DFT results

CaMgCd2O4 [Cmmm, orthorhombic] by HSE06 → mean Cd–neighbor distance (6 nearest neighbors) 2.312 Å
Mg5CdHfO8 [Immm, orthorhombic] by r2SCAN → mean Cd–neighbor distance (6 nearest neighbors) 2.277 Å